Simulation summary

Calculations on the aqueous equilibrium [Cd(H2O)7]²⁺ + C2H4O7P2⁴⁻ ⇌ [Cd(C2H4O7P2)(H2O)4]²⁻ + 3 H2O (ligand, in any protonation state: 1-hydroxyethane-1,1-diphosphonate) with ωB97M-V/C-PCM//B3LYP-D4 with no outer waters (remark: the same calculation in ωB97M-V/SMD missed its lab check) yield a log10 of the binding constant at 25 °C of 42.2.
With a collision-limit estimate on ωB97M(2)//PBE0-D3(BJ), we obtain for the gas-phase reaction GeH3 → GeH2 + H (remark: not checked against measurements) a log10 of an upper bound on the high-pressure rate constant in s⁻¹ (200 °C) of -10.7, a log10 of an upper bound on the high-pressure rate constant in s⁻¹ (300 °C) of -6.0 and a log10 of an upper bound on the high-pressure rate constant in s⁻¹ (400 °C) of -2.7.
Calculations on an O atom (bonded to 4 In at 2.18 to 2.31 Å) in a-InGaZnO (In:Ga:Zn = 4:2:3) (defect-free, melt-quenched sample 3) with LAK on r2SCAN geometries (remark: such values missed their lab check; a learned potential made the glass) yield a quadrupole coupling C_Q of ¹⁷O of -2.15 MHz.
Calculations on the reaction NH2* + PhSH → SPh* + NH3 (PhSH = benzenethiol) on amorphous Si3N4 with 4.3 NH2 and 4.3 NH per nm² (1.16 nm² cell) with r2SCAN+rVV10 (remark: not checked against measurements; its edge-sharing tetrahedra may be unusually reactive; one patch of a glass that a learned potential made; the slab has a lower form) yield a reaction energy (from the separated reactants to the adsorbed products) of -0.33 eV, a reaction energy (from the separated reactants to the separated products) of -0.15 eV and a desorption energy of the gaseous product of 0.18 eV.
Calculations on Al(CH3)3* → Al(CH3)2* + CH3* on Al-terminated θ-CuAl2(001) with 21.9 preadsorbed Cu atoms per nm² (1.46 nm² surface supercell) with RPBE//rev-vdW-DF2 (remark: this method puts whole depositions too far uphill; the surface itself rearranges; the layer rearranges into a lower form than its reference; an adsorbed state may be short-lived; the layer has a lower arrangement that the search missed; the layer is metastable; the products may have a lower form, or attract) yield a reaction energy (each species adsorbed separately) of 0.78 eV.
With rev-vdW-DF2//r2SCAN+rVV10, we obtain for bis(ethylcyclopentadienyl)ruthenium adsorbed on a full inhibitor layer of methanethiol (bound by MeSH → CH3S* + ½ H2; 6.3 per nm²), less one molecule per cell, on clean Ru(0001) (1.57 nm² surface unit cell) (remark: not checked against measurements) a molecular adsorption energy (negative if bound) of -0.67 eV.
With CCSD(T)//ωB97X-D3(BJ), we obtain for the process PO2(OH)(g) + e⁻ → PO(OH)(g) + O⁺(g) + 2e⁻ (remark: not checked against measurements) a thermochemical threshold energy at 0 K of 18.42 eV.
With ωB97M-V//r2SCAN+rVV10, we obtain for CF4 adsorbed on CH3-terminated Si(111), with one CH3 on each top Si atom (molecular adsorption, coverage 0.87 nm⁻²) (remark: not checked against measurements) an adsorption energy (negative if bound) of -0.16 eV.